Relaxed structures from a DFT study of interstitial H near the interface of pseudomorphic Ge on Si(001)

They can include metastable forms and reference structures, such as a clean host or a free molecule. Learned potentials proposed many of the starting structures, and made any amorphous part.

A periodic cell (Ge120HSi120, net moment 1 μB), relaxed in r2SCAN:
241
Lattice="12.174 0 0 0 12.174 0 0 0 33.8162" pbc="T T T"
Ge 7.911 0.613 0.713
Ge 11.563 1.831 0.713
Ge 3.04 3.049 0.715
Ge 6.692 4.265 0.716
Ge 10.344 5.484 0.713
Ge 1.824 6.7 0.716
Ge 5.477 7.919 0.717
Ge 9.13 9.134 0.715
Ge 0.607 10.353 0.714
Ge 4.259 11.57 0.715
Ge 12.172 0.005 2.178
Ge 3.65 1.222 2.179
Ge 7.302 2.438 2.179
Ge 10.953 3.657 2.177
Ge 2.432 4.875 2.18
Ge 6.085 6.091 2.179
Ge 9.738 7.309 2.179
Ge 1.215 8.527 2.179
Ge 4.868 9.744 2.18
Ge 8.52 10.961 2.178
Ge 1.824 0.612 3.634
Ge 5.477 1.828 3.634
Ge 9.129 3.046 3.633
Ge 0.606 4.263 3.633
Ge 4.26 5.481 3.635
Ge 7.912 6.698 3.634
Ge 11.564 7.916 3.634
Ge 3.042 9.133 3.633
Ge 6.695 10.351 3.635
Ge 10.347 11.568 3.632
Ge 6.086 0.002 5.097
Ge 9.738 1.22 5.095
Ge 1.216 2.438 5.096
Ge 4.869 3.654 5.096
Ge 8.52 4.872 5.096
Ge -0.001 6.09 5.096
Ge 3.651 7.307 5.096
Ge 7.303 8.524 5.096
Ge 10.955 9.742 5.096
Ge 2.433 10.959 5.095
Ge 7.913 0.61 6.552
Ge 11.565 1.826 6.552
Ge 3.043 3.043 6.551
Ge 6.695 4.261 6.553
Ge 10.348 5.479 6.551
Ge 1.825 6.696 6.552
Ge 5.478 7.914 6.552
Ge 9.13 9.131 6.552
Ge 0.608 10.348 6.551
Ge 4.26 11.565 6.552
Ge 0 0 8.015
Ge 3.652 1.217 8.015
Ge 7.305 2.435 8.016
Ge 10.956 3.653 8.015
Ge 2.436 4.87 8.015
Ge 6.087 6.088 8.015
Ge 9.74 7.305 8.015
Ge 1.217 8.522 8.015
Ge 4.869 9.739 8.016
Ge 8.522 10.957 8.015
Ge 1.827 0.606 9.472
Ge 5.479 1.823 9.471
Ge 9.132 3.042 9.472
Ge 0.61 4.259 9.47
Ge 4.262 5.477 9.472
Ge 7.914 6.694 9.471
Ge 11.566 7.911 9.472
Ge 3.043 9.128 9.472
Ge 6.697 10.347 9.471
Ge 10.349 11.563 9.471
Ge 9.741 1.215 10.935
Ge 1.218 2.433 10.935
Ge 4.871 3.649 10.934
Ge 8.523 4.868 10.936
Ge 0.003 6.084 10.934
Ge 3.653 7.302 10.937
Ge 7.307 8.52 10.934
Ge 10.958 9.737 10.936
Ge 2.436 10.954 10.936
Ge 6.087 12.172 10.936
Ge 7.916 0.603 12.39
Ge 11.567 1.821 12.392
Ge 3.045 3.041 12.39
Ge 6.697 4.255 12.39
Ge 10.352 5.474 12.39
Ge 1.827 6.691 12.393
Ge 5.482 7.911 12.389
Ge 9.133 9.126 12.392
Ge 0.611 10.344 12.392
Ge 4.261 11.561 12.392
Ge 6.089 6.083 13.85
Ge 3.65 1.215 13.853
Ge 7.308 2.429 13.854
Ge 10.959 3.647 13.855
Ge 2.437 4.864 13.857
Ge 9.745 7.299 13.853
Ge 1.219 8.518 13.857
Ge 4.872 9.734 13.854
Ge 8.523 10.952 13.855
Ge 0.002 12.17 13.857
Ge 1.828 0.604 15.312
Ge 5.478 1.823 15.304
Ge 9.135 3.033 15.309
Ge 0.61 4.253 15.312
Ge 4.266 5.477 15.307
Ge 7.918 6.686 15.303
Ge 11.568 7.907 15.312
Ge 3.046 9.126 15.31
Ge 6.698 10.342 15.308
Ge 10.35 11.558 15.311
Ge 9.744 1.209 16.779
Ge 1.218 2.427 16.781
Ge 4.876 3.651 16.769
Ge 8.524 4.859 16.771
Ge 0.003 6.079 16.776
Ge 3.652 7.298 16.776
Ge 7.311 8.511 16.765
Ge 10.958 9.732 16.777
Ge 2.438 10.951 16.776
Ge 6.084 12.171 16.768
Si 7.907 0.605 18.17
Si 11.571 1.81 18.188
Si 3.052 3.044 18.17
Si 6.7 4.254 18.178
Si 10.349 5.464 18.173
Si 1.827 6.69 18.181
Si 5.486 7.907 18.169
Si 9.128 9.125 18.174
Si 0.61 10.344 18.177
Si 4.263 11.565 18.176
Si 3.654 1.222 19.525
Si 7.312 2.429 19.536
Si 10.961 3.641 19.537
Si 2.436 4.86 19.536
Si 6.086 6.081 19.531
Si 9.734 7.29 19.523
Si 1.217 8.517 19.536
Si 4.878 9.731 19.522
Si 8.518 10.957 19.523
Si 0.006 12.156 19.55
Si 1.845 0.593 20.898
Si 5.482 1.821 20.889
Si 9.138 3.031 20.902
Si 0.615 4.241 20.901
Si 4.263 5.467 20.895
Si 7.912 6.689 20.892
Si 11.56 7.88 20.884
Si 3.064 9.107 20.882
Si 6.697 10.345 20.888
Si 10.342 11.543 20.894
Si 10.901 9.686 22.225
Si 2.514 10.946 22.227
Si 6.104 0.001 22.252
Si 9.758 1.202 22.261
Si 1.224 2.413 22.263
Si 4.874 3.643 22.254
Si 8.524 4.864 22.254
Si 0.003 6.071 22.255
Si 3.646 7.289 22.254
Si 7.29 8.515 22.251
H 0.103 11.842 22.484
Si 0.537 10.572 23.445
Si 7.924 0.615 23.612
Si 11.572 1.826 23.634
Si 3.043 3.053 23.614
Si 6.697 4.261 23.614
Si 10.343 5.489 23.615
Si 1.81 6.727 23.619
Si 5.467 7.912 23.612
Si 9.107 9.115 23.619
Si 4.293 11.565 23.619
Si 1.187 8.607 24.907
Si 12.164 0.038 25.042
Si 3.65 1.22 24.972
Si 7.306 2.436 24.976
Si 10.952 3.665 24.969
Si 2.428 4.887 24.967
Si 6.086 6.089 24.972
Si 9.736 7.308 24.981
Si 4.872 9.738 24.981
Si 8.524 10.959 24.973
Si 5.475 1.831 26.331
Si 9.13 3.051 26.334
Si 0.605 4.274 26.329
Si 4.255 5.489 26.329
Si 7.91 6.696 26.337
Si 11.58 7.938 26.308
Si 3.016 9.144 26.305
Si 6.699 10.349 26.335
Si 1.835 0.622 26.36
Si 10.336 11.568 26.358
Si 6.085 0.004 27.693
Si 9.73 1.227 27.701
Si 1.22 2.455 27.7
Si 4.866 3.661 27.69
Si 8.518 4.872 27.697
Si -0.001 6.107 27.679
Si 3.64 7.323 27.677
Si 7.305 8.524 27.696
Si 10.954 9.736 27.697
Si 2.439 10.957 27.697
Si 10.35 5.489 29.045
Si 1.823 6.708 29.045
Si 5.469 7.923 29.045
Si 7.905 0.618 29.058
Si 11.564 1.835 29.052
Si 3.043 3.059 29.058
Si 6.69 4.268 29.053
Si 9.13 9.131 29.057
Si 0.607 10.355 29.051
Si 4.262 11.569 29.055
Si 12.172 0.007 30.411
Si 3.65 1.225 30.411
Si 7.297 2.443 30.417
Si 10.955 3.662 30.41
Si 2.433 4.885 30.413
Si 6.08 6.096 30.409
Si 9.737 7.306 30.415
Si 1.215 8.53 30.412
Si 4.87 9.744 30.415
Si 8.52 10.962 30.412
Si 1.824 0.616 31.772
Si 5.473 1.833 31.776
Si 9.128 3.052 31.771
Si 0.607 4.269 31.771
Si 4.258 5.489 31.775
Si 7.908 6.701 31.772
Si 11.564 7.918 31.773
Si 3.042 9.137 31.773
Si 6.696 10.352 31.775
Si 10.346 11.572 31.771
Si 6.084 0.005 33.129
Si 9.737 1.224 33.126
Si 1.215 2.442 33.127
Si 4.865 3.66 33.129
Si 8.517 4.875 33.128
Si 12.172 6.093 33.129
Si 3.65 7.313 33.131
Si 7.303 8.526 33.13
Si 10.955 9.745 33.127
Si 2.433 10.963 33.128

A periodic cell (Ge120HSi120, charge -1), relaxed in r2SCAN:
241
Lattice="12.174 0 0 0 12.174 0 0 0 33.8162" pbc="T T T"
Ge 7.916 0.609 0.717
Ge 11.568 1.826 0.715
Ge 3.046 3.045 0.715
Ge 6.697 4.262 0.718
Ge 10.349 5.477 0.717
Ge 1.828 6.697 0.717
Ge 5.483 7.917 0.718
Ge 9.136 9.131 0.719
Ge 0.612 10.349 0.716
Ge 4.265 11.566 0.714
Ge 0.002 0 2.179
Ge 3.655 1.218 2.178
Ge 7.306 2.435 2.181
Ge 10.958 3.651 2.18
Ge 2.436 4.87 2.18
Ge 6.088 6.089 2.18
Ge 9.742 7.304 2.182
Ge 1.219 8.523 2.18
Ge 4.872 9.742 2.181
Ge 8.524 10.957 2.181
Ge 1.828 0.609 3.636
Ge 5.48 1.827 3.637
Ge 9.132 3.043 3.638
Ge 0.61 4.261 3.637
Ge 4.262 5.479 3.637
Ge 7.915 6.696 3.637
Ge 11.568 7.913 3.638
Ge 3.045 9.131 3.637
Ge 6.698 10.349 3.639
Ge 10.35 11.566 3.637
Ge 6.088 0.001 5.098
Ge 9.74 1.217 5.098
Ge 1.219 2.435 5.096
Ge 4.87 3.653 5.097
Ge 8.523 4.87 5.097
Ge 0.001 6.087 5.098
Ge 3.653 7.305 5.097
Ge 7.305 8.522 5.098
Ge 10.957 9.74 5.097
Ge 2.435 10.957 5.097
Ge 7.914 0.609 6.556
Ge 11.566 1.827 6.556
Ge 3.044 3.044 6.556
Ge 6.696 4.261 6.556
Ge 10.348 5.479 6.556
Ge 1.827 6.696 6.556
Ge 5.479 7.913 6.556
Ge 9.131 9.131 6.556
Ge 0.609 10.348 6.556
Ge 4.261 11.566 6.556
Ge 0 0 8.016
Ge 3.652 1.217 8.016
Ge 7.304 2.435 8.016
Ge 10.957 3.652 8.016
Ge 2.435 4.869 8.016
Ge 6.087 6.087 8.016
Ge 9.739 7.305 8.016
Ge 1.217 8.522 8.016
Ge 4.869 9.739 8.016
Ge 8.521 10.956 8.016
Ge 1.825 0.609 9.475
Ge 5.478 1.826 9.475
Ge 9.13 3.043 9.475
Ge 0.609 4.261 9.475
Ge 4.26 5.478 9.475
Ge 7.913 6.696 9.475
Ge 11.564 7.913 9.475
Ge 3.042 9.131 9.475
Ge 6.695 10.348 9.475
Ge 10.347 11.565 9.475
Ge 6.085 0 10.934
Ge 9.738 1.217 10.935
Ge 1.216 2.434 10.936
Ge 4.868 3.652 10.935
Ge 8.52 4.869 10.935
Ge 12.173 6.087 10.935
Ge 3.65 7.304 10.935
Ge 7.303 8.521 10.935
Ge 10.955 9.739 10.936
Ge 2.433 10.956 10.936
Ge 7.911 0.607 12.394
Ge 11.563 1.825 12.395
Ge 3.042 3.043 12.395
Ge 6.694 4.26 12.394
Ge 10.347 5.477 12.393
Ge 1.824 6.696 12.394
Ge 5.476 7.913 12.394
Ge 9.129 9.13 12.394
Ge 0.607 10.348 12.395
Ge 4.259 11.566 12.394
Ge 12.172 -0.001 13.856
Ge 3.649 1.217 13.856
Ge 7.3 2.433 13.853
Ge 10.953 3.65 13.855
Ge 2.43 4.869 13.853
Ge 6.084 6.086 13.853
Ge 9.738 7.303 13.852
Ge 1.215 8.522 13.855
Ge 4.868 9.74 13.853
Ge 8.52 10.956 13.855
Ge 1.823 0.608 15.314
Ge 5.475 1.825 15.312
Ge 9.126 3.04 15.309
Ge 0.606 4.259 15.311
Ge 4.256 5.479 15.309
Ge 7.912 6.694 15.308
Ge 11.562 7.912 15.311
Ge 3.042 9.133 15.31
Ge 6.693 10.348 15.312
Ge 10.345 11.564 15.314
Ge 9.734 1.217 16.777
Ge 1.213 2.434 16.778
Ge 4.861 3.652 16.773
Ge 8.515 4.866 16.771
Ge 12.17 6.085 16.774
Ge 3.651 7.307 16.771
Ge 7.305 8.519 16.772
Ge 10.955 9.737 16.776
Ge 2.432 10.956 16.778
Ge 6.082 12.173 16.777
Si 7.908 0.607 18.181
Si 11.559 1.825 18.181
Si 3.039 3.042 18.182
Si 6.686 4.261 18.175
Si 10.341 5.471 18.172
Si 1.824 6.699 18.173
Si 5.479 7.911 18.174
Si 9.127 9.13 18.179
Si 0.605 10.346 18.181
Si 4.257 11.565 18.182
Si 12.172 -0.001 19.535
Si 3.639 1.213 19.54
Si 7.29 2.436 19.531
Si 10.955 3.654 19.534
Si 2.43 4.876 19.529
Si 6.082 6.086 19.534
Si 9.735 7.296 19.526
Si 1.22 8.52 19.534
Si 4.87 9.733 19.529
Si 8.52 10.956 19.539
Si 1.815 0.604 20.906
Si 5.47 1.821 20.901
Si 9.118 3.047 20.884
Si 0.614 4.258 20.891
Si 4.256 5.474 20.896
Si 7.909 6.697 20.895
Si 11.559 7.906 20.884
Si 3.047 9.134 20.892
Si 6.69 10.348 20.896
Si 10.346 11.567 20.902
Si 9.71 1.226 22.249
Si 12.172 6.085 22.249
Si 10.938 9.718 22.248
Si 1.205 2.43 22.262
Si 4.86 3.648 22.262
Si 8.519 4.871 22.254
Si 3.648 7.303 22.251
Si 7.297 8.522 22.258
Si 2.42 10.95 22.264
Si 6.076 12.166 22.267
Si 7.905 0.603 23.621
Si 11.519 1.879 23.588
Si 3.035 3.028 23.621
Si 6.694 4.257 23.615
Si 10.343 5.494 23.614
Si 1.827 6.682 23.615
Si 5.471 7.91 23.615
Si 9.116 9.144 23.62
Si 0.601 10.278 23.588
Si 4.245 11.558 23.621
H 1.564 0.52 23.805
Si 0.255 0.085 24.783
Si 3.646 1.209 24.984
Si 7.315 2.437 24.979
Si 10.941 3.673 24.978
Si 2.441 4.859 24.972
Si 6.087 6.085 24.974
Si 9.737 7.318 24.972
Si 1.212 8.495 24.978
Si 4.876 9.74 24.976
Si 8.561 10.977 24.995
Si 10.47 11.607 26.244
Si 5.486 1.826 26.326
Si 9.136 3.041 26.344
Si 0.61 4.257 26.333
Si 4.262 5.477 26.336
Si 7.915 6.697 26.334
Si 11.56 7.916 26.344
Si 3.041 9.134 26.331
Si 6.713 10.355 26.324
Si 1.864 0.621 26.396
Si 6.1 0.002 27.69
Si 9.76 1.188 27.662
Si 1.219 2.443 27.72
Si 4.877 3.649 27.693
Si 8.522 4.869 27.696
Si 12.173 6.084 27.694
Si 3.654 7.308 27.692
Si 7.311 8.529 27.691
Si 10.954 9.776 27.662
Si 2.442 10.95 27.719
Si 7.933 0.611 29.039
Si 9.148 9.138 29.038
Si 11.555 1.826 29.052
Si 3.051 3.054 29.061
Si 6.697 4.263 29.056
Si 10.349 5.477 29.056
Si 1.827 6.697 29.052
Si 5.484 7.916 29.051
Si 0.601 10.342 29.051
Si 4.278 11.561 29.057
Si 0.003 0 30.409
Si 3.658 1.218 30.411
Si 7.311 2.43 30.408
Si 10.954 3.65 30.416
Si 2.442 4.877 30.419
Si 6.09 6.091 30.414
Si 9.742 7.311 30.408
Si 1.216 8.522 30.413
Si 4.881 9.739 30.419
Si 8.53 10.958 30.405
Si 1.829 0.609 31.77
Si 5.484 1.828 31.772
Si 9.129 3.044 31.777
Si 0.61 4.261 31.772
Si 4.266 5.486 31.78
Si 7.918 6.699 31.773
Si 11.566 7.911 31.776
Si 3.046 9.132 31.772
Si 6.708 10.348 31.774
Si 10.352 11.565 31.772
Si 6.092 0.001 33.128
Si 9.741 1.217 33.129
Si 1.221 2.435 33.127
Si 4.873 3.653 33.129
Si 8.521 4.871 33.13
Si 0.001 6.086 33.131
Si 3.656 7.31 33.133
Si 7.312 8.523 33.132
Si 10.96 9.74 33.129
Si 2.438 10.958 33.127

A periodic cell (Ge120HSi120, charge +1), relaxed in HSE06:
241
Lattice="12.174 0 0 0 12.174 0 0 0 33.8162" pbc="T T T"
Ge 7.911 0.614 0.708
Ge 11.563 1.832 0.707
Ge 3.04 3.051 0.711
Ge 6.693 4.267 0.708
Ge 10.345 5.485 0.709
Ge 1.824 6.703 0.709
Ge 5.478 7.921 0.71
Ge 9.128 9.136 0.707
Ge 0.607 10.354 0.708
Ge 4.26 11.571 0.708
Ge 12.172 0.006 2.171
Ge 3.651 1.223 2.172
Ge 7.302 2.44 2.172
Ge 10.954 3.658 2.171
Ge 2.432 4.876 2.174
Ge 6.085 6.092 2.173
Ge 9.737 7.31 2.172
Ge 1.215 8.528 2.173
Ge 4.868 9.746 2.174
Ge 8.52 10.962 2.171
Ge 1.825 0.612 3.63
Ge 5.477 1.83 3.63
Ge 9.129 3.047 3.63
Ge 0.606 4.265 3.631
Ge 4.259 5.482 3.631
Ge 7.912 6.699 3.63
Ge 11.564 7.917 3.63
Ge 3.042 9.135 3.631
Ge 6.695 10.352 3.631
Ge 10.347 11.569 3.629
Ge 6.086 0.004 5.091
Ge 9.738 1.22 5.09
Ge 1.216 2.438 5.09
Ge 4.869 3.655 5.091
Ge 8.521 4.873 5.091
Ge 12.172 6.091 5.091
Ge 3.651 7.308 5.091
Ge 7.303 8.525 5.091
Ge 10.955 9.743 5.091
Ge 2.434 10.96 5.091
Ge 11.565 1.827 6.55
Ge 7.913 0.61 6.55
Ge 3.043 3.045 6.55
Ge 6.695 4.262 6.55
Ge 10.347 5.48 6.551
Ge 1.825 6.697 6.551
Ge 5.478 7.915 6.55
Ge 9.13 9.132 6.55
Ge 0.608 10.349 6.55
Ge 4.261 11.567 6.55
Ge -0.001 0.001 8.011
Ge 3.652 1.218 8.011
Ge 7.304 2.436 8.011
Ge 10.957 3.653 8.011
Ge 2.435 4.87 8.011
Ge 6.087 6.088 8.011
Ge 9.739 7.305 8.012
Ge 1.217 8.523 8.012
Ge 4.869 9.74 8.011
Ge 8.521 10.957 8.011
Ge 1.826 0.608 9.471
Ge 5.479 1.825 9.471
Ge 9.131 3.043 9.471
Ge 0.61 4.26 9.471
Ge 4.261 5.478 9.471
Ge 7.913 6.695 9.471
Ge 11.565 7.912 9.472
Ge 3.044 9.13 9.471
Ge 6.695 10.347 9.471
Ge 10.348 11.564 9.471
Ge 9.739 1.216 10.931
Ge 1.218 2.433 10.932
Ge 4.87 3.651 10.931
Ge 8.523 4.868 10.931
Ge 0.002 6.085 10.931
Ge 3.653 7.303 10.932
Ge 7.305 8.52 10.932
Ge 10.957 9.738 10.932
Ge 2.435 10.955 10.932
Ge 6.087 12.172 10.931
Ge 7.913 0.605 12.39
Ge 11.566 1.822 12.39
Ge 3.045 3.04 12.391
Ge 6.697 4.258 12.391
Ge 10.35 5.474 12.39
Ge 1.827 6.693 12.392
Ge 5.479 7.91 12.392
Ge 9.131 9.127 12.392
Ge 0.609 10.345 12.392
Ge 4.261 11.563 12.392
Ge 7.304 2.429 13.85
Ge 9.742 7.3 13.85
Ge 3.654 1.214 13.853
Ge 10.958 3.647 13.851
Ge 2.437 4.866 13.851
Ge 6.089 6.083 13.852
Ge 1.219 8.518 13.853
Ge 4.871 9.736 13.852
Ge 8.522 10.953 13.852
Ge 0.001 12.17 13.852
Ge 1.827 0.604 15.31
Ge 5.48 1.822 15.312
Ge 9.131 3.034 15.306
Ge 0.611 4.254 15.308
Ge 4.264 5.471 15.31
Ge 7.918 6.688 15.307
Ge 11.567 7.907 15.31
Ge 3.046 9.125 15.31
Ge 6.696 10.344 15.311
Ge 10.349 11.56 15.31
Ge 9.739 1.211 16.774
Ge 1.219 2.43 16.775
Ge 4.872 3.647 16.777
Ge 8.52 4.857 16.769
Ge 0.001 6.079 16.772
Ge 3.657 7.298 16.773
Ge 7.312 8.516 16.769
Ge 10.957 9.733 16.774
Ge 2.439 10.952 16.774
Ge 6.089 12.17 16.777
Si 7.915 0.605 18.181
Si 11.565 1.822 18.175
Si 3.044 3.038 18.18
Si 6.699 4.254 18.181
Si 10.347 5.461 18.169
Si 1.83 6.683 18.173
Si 5.49 7.9 18.169
Si 9.133 9.126 18.179
Si 0.612 10.34 18.173
Si 4.262 11.561 18.18
Si 3.655 1.214 19.534
Si 7.305 2.428 19.535
Si 10.956 3.642 19.532
Si 2.437 4.863 19.534
Si 6.091 6.08 19.532
Si 9.728 7.283 19.514
Si 1.222 8.511 19.519
Si 4.892 9.729 19.514
Si 8.522 10.953 19.534
Si 0.002 12.167 19.522
Si 1.819 0.608 20.882
Si 5.479 1.823 20.894
Si 9.13 3.041 20.892
Si 0.609 4.25 20.887
Si 4.266 5.468 20.888
Si 7.914 6.69 20.893
Si 11.565 7.871 20.856
Si 3.071 9.096 20.857
Si 6.699 10.344 20.895
Si 10.354 11.572 20.884
Si 0 6.072 22.25
Si 3.665 7.292 22.249
Si 10.907 9.693 22.191
Si 2.503 10.948 22.191
Si 9.725 1.212 22.254
Si 1.231 2.433 22.254
Si 4.875 3.648 22.251
Si 8.519 4.866 22.253
Si 7.305 8.518 22.251
Si 6.086 12.172 22.251
Si 0.713 10.034 23.379
Si 7.902 0.619 23.616
Si 11.536 1.909 23.589
Si 3.053 3.039 23.611
Si 6.695 4.263 23.614
Si 10.337 5.5 23.608
Si 1.843 6.65 23.598
Si 5.483 7.907 23.612
Si 9.123 9.13 23.622
Si 4.271 11.556 23.623
H 0.303 11.262 24.294
Si 3.659 1.22 24.966
Si 7.299 2.443 24.976
Si 10.939 3.7 24.991
Si 2.445 4.85 24.981
Si 6.087 6.086 24.974
Si 9.729 7.311 24.977
Si 1.245 8.441 25
Si 4.88 9.731 24.972
Si 8.511 10.968 24.965
Si 12.069 0.315 25.208
Si 5.477 1.832 26.337
Si 9.117 3.058 26.339
Si 0.608 4.278 26.338
Si 4.263 5.484 26.335
Si 7.906 6.701 26.337
Si 11.551 7.917 26.334
Si 3.057 9.138 26.334
Si 6.696 10.352 26.337
Si 1.875 0.657 26.397
Si 10.279 11.576 26.397
Si 6.083 0.006 27.693
Si 9.711 1.254 27.731
Si 1.217 2.479 27.732
Si 4.868 3.66 27.696
Si 8.516 4.882 27.7
Si 12.172 6.1 27.701
Si 3.652 7.309 27.697
Si 7.303 8.527 27.694
Si 10.963 9.742 27.706
Si 2.429 10.952 27.705
Si 7.89 0.621 29.073
Si 11.56 1.839 29.068
Si 3.053 3.067 29.073
Si 6.691 4.27 29.056
Si 10.344 5.487 29.054
Si 1.826 6.708 29.055
Si 5.477 7.922 29.053
Si 9.126 9.136 29.054
Si 0.606 10.357 29.065
Si 4.26 11.571 29.053
Si 12.17 0.01 30.418
Si 3.649 1.224 30.412
Si 7.293 2.45 30.422
Si 10.952 3.667 30.419
Si 2.434 4.889 30.422
Si 6.083 6.096 30.411
Si 9.738 7.312 30.412
Si 1.217 8.528 30.416
Si 4.867 9.745 30.411
Si 8.52 10.963 30.412
Si 1.825 0.617 31.771
Si 5.47 1.834 31.775
Si 9.126 3.052 31.772
Si 0.607 4.271 31.773
Si 4.261 5.492 31.775
Si 7.91 6.703 31.767
Si 11.562 7.92 31.77
Si 3.043 9.139 31.77
Si 6.693 10.354 31.768
Si 10.343 11.572 31.771
Si 6.085 0.006 33.121
Si 9.736 1.225 33.121
Si 1.215 2.443 33.122
Si 4.864 3.662 33.124
Si 8.518 4.879 33.122
Si 12.171 6.096 33.124
Si 3.651 7.315 33.125
Si 7.302 8.528 33.12
Si 10.954 9.746 33.121
Si 2.433 10.964 33.122
